1. amorphous In-Ga-Zn oxide (In:Ga:Zn = 1:3:2), H atom (of a hydroxyl; nearest O at 0.988 and 1.78 Å; its O has Ga at 1.95 Å (which has 3 O), In at 2.15 Å (6 O)) at interstitial H (charge -1; as a hydroxyl; nearest metals Ga at 2.4 Å, In at 2.7 Å, In at 2.8 Å, Ga at 3.1 Å and Zn at 3.4 Å): DFT (r2SCAN) (remark: such values missed their lab check, which had only other elements; a learned potential made the glass; metals trap two of the electrons, and in HSE06 such forms are almost never as stable as charge +1) ²H quadrupole coupling constant C_Q 0.225 MHz, EFG tensor asymmetry 0.06
2. the gas-phase dissociative ionization e⁻ + HCl → Cl + H⁺ + 2 e⁻: ωB97M-V//ωB97X-D3(BJ) (remark: not checked against measurements) 0 K thermochemical threshold energy 17.84 eV
3. fluorinated w-ZnO(10-10) (11.9 F/nm²), ligand transfer F* + Hacac → acac* + HF, which hands acac to a top Zn atom (originally bonded to 4 F and 1 O), in-plane supercell area: 1.34 nm2: rev-vdW-DF2//r2SCAN+rVV10 (remark: r2SCAN+rVV10 missed its lab check on barriers; a higher saddle may lie on the way; the surface is metastable, as it has a lower form) ΔE‡ relative to the adsorbed state 0.58 eV, transition state energy with respect to the separated reactants -0.37 eV, reverse barrier from the adsorbed products 0.02 eV, overall energy barrier, desorption included (largest energy rise from any state to any later state) 0.65 eV
4. Cu2O(100) with 5.6×10¹⁴ cm⁻² bridging OH (copper native oxide model), reaction O-H* + MoCl5 → O-MoCl4* + HCl at a full inhibitor layer of butylphosphonic acid (bound by BuPO3H2 + OH* → PC4H10O3* + H2O; 5.6 per nm²), less one molecule per cell,, 1.43 nm² periodic slab model: HSE06-D3(BJ)//r2SCAN+rVV10 (remark: not checked against measurements; a surface atom is drawn up, over an unknown barrier; the reference layer relaxed to a lower form) ΔE_r for non-interacting reactants going to non-interacting products 0.81 eV